TlHgPF6 (Cm) by r2SCAN+rVV10 -> CBM effective mass 0.61 mₑ
cesium titanium sulfide Cs5Ti2S6 (C2/c) by r2SCAN+rVV10 -> mean atomic volume 37 Å^3/atom